First-principles data

compound & space group & system & functional & remark & calculated bandgap [eV] \\
\hline
Ba$_{2}$CaAg$_{2}$S$_{4}$ & C2/m, monoclinic & (010) slab, 6.1 Å film & HSE12 & - & 0.73 \\
AlB$_{3}$P$_{2}$As$_{2}$ & P3m1, trigonal & (11$\bar{2}$0) slab, 5.1 Å film & vdW-DF & doubtful: the gap is so narrow that the bands may be crossed or inverted & 0.10 \\
FeAlGe & P4/nmm, tetragonal & (001) slab, 10.9 Å film & HISS & - & 0.00 \\
BaSr2FeO5 & Immm & (010) surface, 5.8 Å film & HSE06 & - & 1.20 \\
ScPtAgIn & - & film, in (110) orientation,, about 12 Å thick, with Li for the outermost Ag & HSE06 & - & 0.00 \\
vacancy-ordered double perovskite Rb$_{2}$SnBr$_{6}$ & Fm$\bar{3}$m, cubic & - & HISS & - & 3.06 \\
MgSc$_{2}$SnO$_{6}$ & P$\bar{3}$m1, trigonal & (10$\bar{1}$0) slab, 11.6 Å film & HSEsol & - & 2.68 \\
Sc6GeS5 & C2/m & (010) surface, 16.5 Å film & r2SCAN & - & 0.00 \\